Simulation summary

When CdGa2S4 (I-4) is measured, the smallest direct gap is 3.44 eV (optical absorption). With HSE06@PBE, we obtain for CdGa2S4 (Fd-3m, No. 227) a calculated direct gap Eg,dir of 2.566 eV.
With DFT (r2SCAN), we obtain for YLiOSe (P3m1, No. 156) an atomic volume of 18.9 A^3/atom.
Calculations on a sheet of CdCl2 (+0.8% biaxial strain in its plane) with SevenNet-0 (machine-learned potential) yield a lowest zone-center optical phonon frequency (negative if imaginary) of 107.5 cm⁻¹.
Calculations on Mn3ZnF8 (P-42m) (+2.4% uniaxial strain along [001]) with DFT (PBEsol) yield a max. atomic spin moment ms of 4.463 μB, an E_strain of 1.977 meV per atom and a uniaxial normal stress (compression negative) of 2.163 GPa.
With DFT (PBEsol), we obtain for Li2TaNbO6 (R-3) (remark: doubtful: it includes the strain energy of another functional's geometry) a heat of formation of -2.71 eV atom⁻¹.
Calculations on wurtzite AlN ((0001)-plane biaxial strain: -1.6%) with MEAM (force field) yield an E_strain of 6.263 meV per atom and an avg. in-plane stress (+ = tension) of -6.143 GPa.
Calculations on Sn2Ge2SeTe3 (Cm) (-0.75% uniaxial strain along [001]) with DFT (PBE) yield an atomic volume of 29.5 A^3/atom.
With DFT (PBE), we obtain for Ga4Al2P5As (Cm, No. 8) (under biaxial strain of +2% in the (001) plane, other dimensions fixed) a hole effective mass (harmonic mean over directions) of 0.271 m0.
Calculations on MnFe2Pt4Ni5 (P4mm, No. 99) (uniaxially strained by -3% along [001]) with DFT (PBEsol) yield a calculated Eg of 0.00 eV.
Calculations on Ba3HfF10 (Pmmm, No. 47) (in the Pb3HfF10 lattice) with DFT (PBE) (remark: doubtful) yield a hole effective mass (harmonic mean over directions) of 2.027 m0.
With SevenNet-l3i5 (machine-learned potential), we obtain for Ge3Si3N8 (C2, No. 5) ((010)-plane biaxial strain: +1%) an atomic volume of 10.7 A^3/atom.
Calculations on ZrOS (P213, No. 198) (under biaxial strain of +2.25% in the (001) plane, other dimensions fixed) with DFT (PBEsol) yield an electron effective mass m* of 1.00 m0.
With DFT (LDA), we obtain for Zn2SeTe (P1, No. 1) a ΔE relative to the P3m1 configuration of -5.995 meV per atom.
Calculations on Sr2ZrSnO6 (I4/m, No. 87) with TPSS (remark: doubtful: it includes the strain energy of another functional's geometry) yield a heat of formation of -2.88 eV atom⁻¹.
With DFT (PBEsol), we obtain for CoPd2Ni (Cm, No. 8) a D(E) averaged from about 0.2 eV below to about 0.2 eV above EF of 1.139 states/eV per atom, a ⟨vF⟩ of 2.717 10⁵ m/s, a DOS spin polarization near EF of -73.75 % and a max. atomic spin moment ms of 1.935 μB.
With DFT (r2SCAN), we obtain for ZnRh2O4 (Fd-3m, No. 227) an electron effective mass m* of 0.54 m0.